Computed values

aqueous conversion of [Fe(C10H13N2O8)(H2O)] (distorted octahedral, sextet, ligand bound by 2 amine N and 3 carboxyl O, protonated at carboxyl O) to [Fe(C10H13N2O8)] (octahedral, sextet, ligand bound by 2 amine N and 4 carboxyl O, protonated at carboxyl O), balanced by liquid water; ligand, in any protonation state: ethylenediaminetetraacetate / LC-ωPBE-D3(BJ)/SMD//B3LYP-D4 with no outer waters (remark: not checked against measurements) / standard Gibbs energy change at 25 °C -9.4 kJ/mol
aqueous conversion of [Zn(NO3)3(H2O)3]⁻ (octahedral, singlet, ligand bound by 3 O) to [Zn(NO3)3(H2O)2]⁻ (octahedral, singlet, ligand bound by 4 O), balanced by liquid water; ligand, in any protonation state: nitrate / ωB97M-V/SMD//B3LYP-D4 with no outer waters (remark: not checked against measurements) / standard Gibbs energy change at 25 °C -2.6 kJ/mol
aqueous conversion of [Rh(C2H7NO)(H2O)4]³⁺ (octahedral, singlet, ligand bound by 1 alcohol OH and 1 amine N, protonated at coordinated alcohol O) to [Rh(C2H7NO)(H2O)5]³⁺ (octahedral, singlet, ligand bound by 1 amine N, protonated at alcohol O), balanced by liquid water; ligand, in any protonation state: ethanolamine / PBE0-D3(BJ)/SMD//B3LYP-D4 with no outer waters (remark: not checked against measurements; a structure keeps a stray imaginary mode) / standard Gibbs energy change at 25 °C 12.0 kJ/mol
aqueous conversion of [Y(C2H5O7P2)(H2O)6] (square antiprismatic, singlet, ligand bound by 2 phosphoryl O, protonated at alcohol O and phosphoryl O) to [Y(C2H5O7P2)(H2O)5] (dodecahedral, singlet, ligand bound by 3 phosphoryl O, protonated at alcohol O and phosphoryl O), balanced by liquid water; ligand, in any protonation state: 1-hydroxyethane-1,1-diphosphonate / r2SCAN-D4/SMD//B3LYP-D4 with no outer waters (remark: not checked against measurements) / standard Gibbs energy change at 25 °C 0.4 kJ/mol
aqueous conversion of [Pb(C2H3O2)(OH)(H2O)] (roughly seesaw, singlet, ligand bound by 2 carboxyl O) to [Pb(C2H3O2)(OH)] (trigonal pyramidal, singlet, ligand bound by 2 carboxyl O), balanced by liquid water; ligand, in any protonation state: acetate / r2SCAN-D4/SMD//B3LYP-D4 with no outer waters (remark: not checked against measurements) / standard Gibbs energy change at 25 °C 1.2 kJ/mol
aqueous conversion of [GaI2(H2O)4]⁺ (octahedral, singlet) to [GaI2(H2O)2]⁺ (tetrahedral, singlet), balanced with H2O(l) / ωB97M-V/SMD//B3LYP-D4 with no outer waters (remark: not checked against measurements) / standard Gibbs energy change at 25 °C 6.9 kJ/mol
the aqueous conversion of [VF2(OH)2(H2O)2]⁻ (distorted octahedral, triplet) to [VF2(OH)2(H2O)]⁻ (trigonal bipyramidal, triplet), balanced by liquid water / LC-ωPBE-D3(BJ)/SMD//B3LYP-D4 with no outer waters (remark: not checked against measurements) / standard Gibbs energy change at 25 °C -15.3 kJ/mol
the aqueous conversion of [V(C2H4O2)(OH)(H2O)4]²⁺ (octahedral, triplet, ligand bound by 1 carboxyl O, protonated at carboxyl O) to [V(C2H3O2)(H2O)5]²⁺ (capped trigonal prismatic, triplet, ligand bound by 2 carboxyl O), balanced by liquid water; ligand, in any protonation state: acetate / r2SCAN-D4/SMD//B3LYP-D4 with no outer waters (remark: not checked against measurements) / standard Gibbs energy change at 25 °C 5.2 kJ/mol